Calculated properties

compound  method  remark  shortest distance to an Pd atom at the most stable adsorption site [Å]  adatom z coordinate at its ground-state site, with the clean surface's topmost atom at z = 0 [Å]  Bader charge at the preferred adsorption site [e]  abs(μ$_{spin}$) on the adatom (Hirshfeld, lowest site) [Bohr magnetons]
a single Pd adatom on two layers of pseudomorphic Pd on Mo(110)  r2SCAN+rVV10  the adatom is partly embedded, or the surface buckles under it; probably depends on the cell's size; the added element's arrangement is assumed  2.58  1.72  0.01  0.00